{"compound": "wurtzite GaN", "space_group": "P63mc", "system": "vacancy of Ga next to a vacancy of N, charge +3, spin 3/2, about Cs symmetry, nucleus: Ga with 4 N at 1.93 to 1.95 Å, 1.93 Å from the atom with the most spin, mean of 2 alike", "method": "r2SCAN on HSE06 geometries", "remark": "a state with opposed spins is lower; the ground state is unsure; the isotropic part lacks core polarization; in a test radical the isotropic part was over 25% off the all-electron value", "isotropic ⁶⁹Ga hyperfine coupling a [MHz]": -39.3, "axial ⁶⁹Ga hyperfine coupling b (A∥ = a + 2b) [MHz]": -0.42}
{"compound": "β-gallium sesquioxide", "space_group": "C2/m", "system": "gallium–oxygen divacancy, charge 0, spin 1/2, on the Ga site with 4 O at a mean 1.84 Å and the O site with 3 Ga at a mean 1.91 Å, about Cs symmetry, nucleus: Ga with 4 O at 1.82 to 1.87 Å, 4.29 Å from the atom with the most spin", "method": "r2SCAN on HSE06 geometries", "remark": "the isotropic part lacks core polarization; in a test radical the isotropic part was over 25% off the all-electron value", "isotropic ⁶⁹Ga hyperfine coupling a [MHz]": -5.66, "axial ⁶⁹Ga hyperfine coupling b (A∥ = a + 2b) [MHz]": 0.45}